Within r²SCAN, AuSb in No. 194 is found to have a width of hyperbolic range of 0.00 eV and a mean interband ε2 from 800 to 2500 nm of 26.

Within r²SCAN, Zn3Pt2Sc in No. 191 is found to have a width of hyperbolic range of 0.00 eV and a mean interband ε2 from 800 to 2500 nm of 20.